Simulation summary

formula  case  theory  remark  change in surface work function after adsorption [eV]  highest harmonic wavenumber of the adsorbate [cm^-1]
Al(N(CH3)2)3 adsorbed on Al-terminated θ-CuAl2(001) precovered with 3.8 N(CH3)2 per nm²  supercell area of 1.83 nm²  rev-vdW-DF2  the surface itself rearranges; the layer rearranges into a higher form than its reference, and a lower one may exist  0.25  3058
TiBr4 on C2H5-covered, Al-terminated Al3Ti(110) (C2H5 coverage 5.7 nm⁻²)  supercell area of 1.4 nm²  rev-vdW-DF2  -  0.35  379